Calculated properties

Within PW91, CuAu-ordered InGaSb2 [No. 115] (remark: doubtful: it includes the strain energy of another functional's geometry) is found to have a mixing enthalpy with respect to F-43m InSb and F-43m GaSb of 15.28 meV/atom.
InGa3Sb4 [No. 215] was studied in DFT-PBEsol (remark: doubtful: it includes the strain energy of another functional's geometry), where its mixing enthalpy with respect to F-43m InSb and F-43m GaSb equals 12.76 meV/atom.
Within DFT-r2SCAN, In3GaSb4 [P-43m] (remark: doubtful: it includes the strain energy of another functional's geometry) is found to have a mixing enthalpy with respect to F-43m InSb and F-43m GaSb of 12.28 meV/atom.